Calculated properties

| Formula | Case | Functional | Remark | Result |
|---|---|---|---|---|
| adsorbate-free rutile-type GeO<sub>2</sub>(110) | ordered monolayer of the amine C10H6F17N (R-NH2 → RNH2*, R = 1H,1H,2H,2H-perfluorodecyl) | BEEF-vdW on rev-vdW-DF2 geometries | not checked against measurements; sensitive to the slab's thickness; a small difference, which magnifies errors | reaction energy per additional molecule as coverage goes from 2.24 to 2.80 nm⁻² (negative if favourable) -2.2 eV; reaction energy per additional molecule as coverage goes from 2.80 to 3.74 nm⁻² (negative if favourable) -0.7 eV |
| Si_Se in free-standing monolayer 1T-SnSe<sub>2</sub> | - | dielectric-dependent range-separated hybrid r2SCAN | one charge is never the lowest in HSE06 (negative U); a charge is only barely stable; such values missed their lab check | (-/2-) defect level above the top of the valence band 2.52 eV; (-/2-) defect level below the bottom of the conduction band -0.16 eV; position of the -1/-2 defect transition level relative to E<sub>vac</sub> -4.53 eV |